* (111) GdGa surface (space group Cmcm): r²SCAN work function 3.6 eV
* (331) Ru2VGe surface (space group Fm-3m): r²SCAN work function 4.3 eV